crystal & space group & method & remark & ΔE_mix vs. P-42m Cu2MoTe4 and P-42m Ag2MoTe4 [meV/atom] \\
\hline
CuAg3Mo2Te8 & F222 & r²SCANh & doubtful: it includes the strain energy of another functional's geometry & -0.264 \\
Cu3AgMo2Te8 & F222 & SG4 & doubtful: it includes the strain energy of another functional's geometry & 0.974 \\